First-principles data

compound & symmetry & method & remark & result \\
\hline
Sc$_2$AsSe & P4/mmm & r²SCAN & - & reflectance at 450 nm 31 %; reflectance at 550 nm 30 %; reflectance at 633 nm 27 %; reflectance at 650 nm 27 % \\
MnCaRbBr$_5$ & C2/c & r2SCAN+U+rVV10 & - & volume per atom 34.9 Å3/atom \\
C$_8$H$_2$ClIN$_2$S$_2$Se$_2$ & Pc & r2SCAN+rVV10 & - & enthalpy of formation 0.29 eV per atom \\
FeNi$_2$SbO$_6$ & R3 & r2SCAN+U & - & Pugh's ratio B/G 2.14; v$_l$ 7.22 km s⁻¹; transverse wave speed c$_T$ 3.87 km s⁻¹; average sound velocity 4.33 km s⁻¹; characteristic Debye temperature Θ 588 K; κ$_{ph}$,min 1.7 W m-1 K-1 \\
V$_6$MgO$_5$F$_{19}$ & P1 & r2SCAN+U+rVV10 & - & m$_e$* 15.00 m_e \\
InBi$_3$Ag$_4$S$_8$ & R$\bar{3}$m & r²SCAN & - & small-sphere absorption in water over the 400–700 nm range 4.8 μm²/μm³; small-sphere absorption in water over the 700–1350 nm range 0.14 μm²/μm³ \\
ZnCaGeO$_4$ & Cmcm & r²SCAN & - & second-order elastic constant C$_{44}$ 15.7 GPa; second-order elastic constant C$_{55}$ 34.8 GPa; second-order elastic constant C$_{66}$ 28.7 GPa \\
Zn$_2$LaCa$_2$Si$_2$ & R$\bar{3}$m & r2SCAN+rVV10 & - & volume per atom 25.4 Å3/atom \\
Y2Rh2Al & Immm & r²SCAN & - & position of the reflectivity dip 500 nm; minimum reflectance of the dip 42 % \\
Y5IrAu4 & P4/mmm & r²SCAN & - & colour parameter L* 68; a* (CIELAB colour) 5; CIELAB b* (+ yellow, − blue) 8; metric chroma C*$_{ab}$ 10 \\
Co$_2$SrGe$_2$ & I4/mmm & r²SCAN & - & mean atoms-in-molecules (AIM) charge on Sr 1.38 e; mean atoms-in-molecules (AIM) charge on Co -0.12 e; mean atoms-in-molecules (AIM) charge on Ge -0.58 e \\
C$_{22}$H$_8$F$_8$I$_4$ & P$\bar{1}$ & r2SCAN+rVV10 & - & enthalpy of formation -0.29 eV per atom \\
InAuNb$_4$ & Cmmm & r²SCAN & - & unscreened Drude plasma frequency ħω_p 5.09 eV; minimum unscreened ħω_p over polarizations 3.90 eV; lowest plasmon frequency 14.46 eV; localized surface plasmon resonance quality factor −ε$_1$/ε$_2$ at 633 nm 0.12; fraction of incident sunlight absorbed by an opaque specimen 39 %; daylight transmission at 10 nm thickness 22 % \\
Cs$_2$PO$_3$F & Pnma & r²SCAN & - & electric field gradient (EFG) V$_{zz}$ at phosphorus nuclei 9.86 ×10²¹ V/m²; electric field gradient asymmetry η at the phosphorus nucleus 0.02; electric field gradient (EFG) V$_{zz}$ at fluorine nuclei 15.5 ×10²¹ V/m²; electric field gradient asymmetry η at the fluorine nucleus 0.01 \\
Au$_3$Cu$_3$Mn & P6$_3$/m & r²SCAN & - & density of states at the Fermi level with spin-orbit coupling 0.32 per eV per atom \\
FeNa$_5$F$_8$ & Cmmm & r2SCAN+U shifted to the HSE06 gap & - & direct-transition absorption onset at α = 1 × 10⁴ cm⁻¹ 5.97 eV; computed energy difference ΔE (absorption onset minus band gap) 0.83 eV; direct-transition absorption onset at α = 10 × 10⁴ cm⁻¹ 6.61 eV; α at 589 nm (direct transitions only) 0.00 per μm; theoretical maximum power conversion efficiency of a 0.5 μm thick solar cell from direct absorption 0.0 % \\
PuYCl$_6$ & C2 & r2SCAN+rVV10 & - & magnetic moment on the plutonium atom 4.71 Bohr magnetons \\
Zr$_2$Se$_3$ & P2$_1$/m & r²SCAN & - & incompressibility 56 GPa \\
CoTl$_2$Cl$_4$ & P2$_1$/m & r2SCAN+U+rVV10 & - & total magnetic moment per atom 0.00 Bohr magnetons per atom \\
Rh$_4$RuTa$_5$ & P4/mmm & r²SCAN & - & density of states at the Fermi level with spin-orbit coupling 0.81 per eV per atom; E$_{coh}$ with spin-orbit coupling 6.92 eV per atom \\
Ni$_6$Nb$_4$Ta$_3$ & R$\bar{3}$m & r²SCAN & - & volume per atom 14.3 Å3/atom \\
Mn$_{12}$Ho$_2$P$_7$ & P$\bar{6}$ & r²SCAN & 4f levels left out & computed energy band gap 0.00 eV \\
RhSr$_5$Cl$_5$ & C2/m & r2SCAN+rVV10 & - & Rh 4d orbital occupancy per atom 9.1; normalized first moment of the occupied Rh 4d projected density of states about the VBM -2.10 eV; Cl 3p orbital occupancy per atom 5.8; normalized first moment of the occupied Cl 3p projected density of states about the VBM -6.50 eV \\
ZrTa2Pd9 & I4/mmm & r²SCAN & - & reflectance at 450 nm 55 %; reflectance at 550 nm 52 %; reflectance at 633 nm 51 %; reflectance at 650 nm 51 % \\